Computed values

NiO(acac)* → Ni(acac)* + O* on the Ni(111) surface, acac: acetylacetonate
functional: harmonic transition-state theory on rev-vdW-DF2
remark: this method missed its lab check on barriers
log₁₀ of the forward rate constant k$_{f}$ (s⁻¹) at 200 °C: 9.1
log₁₀ of the forward rate constant k$_{f}$ (s⁻¹) at 300 °C: 9.8
log₁₀ of the forward rate constant k$_{f}$ (s⁻¹) at 400 °C: 10.2
log₁₀(k_−1/s⁻¹), reverse step, per site with θ = 1 for each reacting adsorbate, T = 300 °C: 10.2

surface step Si$_{3}$H$_{8}$* + Cl* → SiH$_{3}$SiH$_{2}$SiH$_{2}$* + HCl* on δ-Ni$_{2}$Si(100) terminated by Ni, with Miller indices referred to axes b < a < c
functional: harmonic transition-state theory on optB88-vdW//rev-vdW-DF2
remark: the same calculation in rev-vdW-DF2 missed its lab check on barriers; an adsorbate has partly split; only an estimate, as no saddle converged
log10 of the forward rate constant in s⁻¹ at 200 °C, per site at unit coverages: 0.0
log10 of the forward rate constant in s⁻¹ at 300 °C, per site at unit coverages: 2.3
log10 of the forward rate constant in s⁻¹ at 400 °C, per site at unit coverages: 3.9
log₁₀(k_−1/s⁻¹), reverse step, per site with θ = 1 for each reacting adsorbate, T = 300 °C: 6.3

the reaction Al(CH3CH(CH2)CH3)3I* → Al(CH3CH(CH2)CH3)2I* + CH3CH(CH2)CH3* on Al-terminated γ-TiAl(110)
functional: harmonic transition-state theory on optB88-vdW//rev-vdW-DF2
remark: the same calculation in rev-vdW-DF2 missed its lab check on barriers
log₁₀ of the forward rate constant k$_{f}$ (s⁻¹) at 200 °C: 7.7
log₁₀ of the forward rate constant k$_{f}$ (s⁻¹) at 300 °C: 8.6
log₁₀ of the forward rate constant k$_{f}$ (s⁻¹) at 400 °C: 9.1
log₁₀(k_−1/s⁻¹), reverse step, per site with θ = 1 for each reacting adsorbate, T = 300 °C: 7.0

RhAl(110), Al/Rh-terminated: CCCC* → 2 C2*
functional: harmonic transition-state theory on optB88-vdW//rev-vdW-DF2
remark: the same calculation in rev-vdW-DF2 missed its lab check on barriers
log₁₀ of the forward rate constant k$_{f}$ (s⁻¹) at 200 °C: 0.0
log₁₀ of the forward rate constant k$_{f}$ (s⁻¹) at 300 °C: 2.2
log₁₀ of the forward rate constant k$_{f}$ (s⁻¹) at 400 °C: 3.8
log₁₀(k_−1/s⁻¹), reverse step, per site with θ = 1 for each reacting adsorbate, T = 300 °C: -1.9

TiBr$_{2}$(ads) → TiBr(ads) + Br(ads) on Al-terminated Al$_{3}$Ti(110)
functional: harmonic transition-state theory on r2SCAN+rVV10//rev-vdW-DF2
remark: the same calculation in rev-vdW-DF2 missed its lab check on barriers; the program warned about an electronic state
log₁₀ of the forward rate constant k$_{f}$ (s⁻¹) at 200 °C: 5.3
log₁₀ of the forward rate constant k$_{f}$ (s⁻¹) at 300 °C: 6.5
log₁₀ of the forward rate constant k$_{f}$ (s⁻¹) at 400 °C: 7.4
log₁₀(k_−1/s⁻¹), reverse step, per site with θ = 1 for each reacting adsorbate, T = 300 °C: 11.2

MoO(NH)Cl$_{3}$* → MoONCl$_{3}$* + H* on the Mo/N-terminated β-Mo$_{2}$N(001) surface
functional: harmonic transition-state theory on r2SCAN+rVV10//rev-vdW-DF2
remark: the same calculation in rev-vdW-DF2 missed its lab check on barriers; a much lower path may exist
log₁₀ of the forward rate constant k$_{f}$ (s⁻¹) at 200 °C: -4.6
log₁₀ of the forward rate constant k$_{f}$ (s⁻¹) at 300 °C: -1.3
log₁₀ of the forward rate constant k$_{f}$ (s⁻¹) at 400 °C: 1.0
log₁₀(k_−1/s⁻¹), reverse step, per site with θ = 1 for each reacting adsorbate, T = 300 °C: 3.9

reaction HCN* → CH* + N* on Ir(111) precovered with 5.8 CH per nm², 1.03 nm² surface supercell
functional: harmonic transition-state theory on rev-vdW-DF2
remark: this method missed its lab check on clean surfaces' barriers
log₁₀ of the forward rate constant k$_{f}$ (s⁻¹) at 200 °C: -0.8
log₁₀ of the forward rate constant k$_{f}$ (s⁻¹) at 300 °C: 1.5
log₁₀ of the forward rate constant k$_{f}$ (s⁻¹) at 400 °C: 3.2
log₁₀(k_−1/s⁻¹), reverse step, per site with θ = 1 for each reacting adsorbate, T = 300 °C: -2.2
log10 of the reactive sticking probability at 300 °C, assuming no blocking by the layer: -7.1

cyclo[CH$_{2}$CH$_{2}$CH$_{2}$CH$_{2}$CH$_{2}$]* + * → cyclo[CH$_{2}$CH$_{2}$CH$_{2}$CH$_{2}$CH]* + H* over Co(0001)
functional: harmonic transition-state theory on rev-vdW-DF2
remark: this method missed its lab check on barriers
log₁₀ of the forward rate constant k$_{f}$ (s⁻¹) at 200 °C: 4.6
log₁₀ of the forward rate constant k$_{f}$ (s⁻¹) at 300 °C: 5.9
log₁₀ of the forward rate constant k$_{f}$ (s⁻¹) at 400 °C: 6.9
log₁₀(k_−1/s⁻¹), reverse step, per site with θ = 1 for each reacting adsorbate, T = 300 °C: 6.3
log10 of the reaction probability per gas-surface collision at 300 °C: -5.4